At the transition-state theory on HSE06-D3(BJ)//r2SCAN+rVV10 level, the reaction O-H* + HfCl4 → O-HfCl3* + HCl at a full inhibitor layer of bis(dimethylamino)dimethylsilane (bound by SiMe2(NMe2)2 + H* → SiC4H12N* + C2H7N; 2.1 per nm²), less one molecule per cell, on amorphous SiO₂ with 4.1 OH per 100 Å² of surface (surface cell area 1.45 nm², p = 10 Pa) (remark: not checked against measurements; an unconfirmed saddle; one patch of a glass that a learned potential made; the reference layer relaxed to a lower form; the slab has a lower form; with estimated vibrations) shows an activation energy of the reaction from the adsorbed state, from the local Arrhenius slope at 250 °C of 0.71 eV, a common logarithm of the forward reaction rate coefficient (per second, from the adsorbed state) at 250 °C of 6.2 and a log10 of the reactive sticking probability at 250 °C of -0.4.